DFT results

1. pair of neutral Sr and Cs atoms in vacuum, lowest state identified, spin-unrestricted SCF: scalar-relativistic r2SCAN net number of unpaired spins at a separation of 1.4 Å 3, net number of unpaired spins at a separation of 1.5 Å 3, net number of unpaired spins at a separation of 1.6 Å 1, net number of unpaired spins at a separation of 1.8 Å 1, net number of unpaired spins at a separation of 2 Å 1, net number of unpaired spins at a separation of 2.2 Å 1